Computed values

Crystal & Functional & Shortest Zr-Zr distance [Å] \\
\hline
(20-21)[1-210] symmetric tilt GB in hcp Zr & r2SCAN meta-GGA & 2.96 \\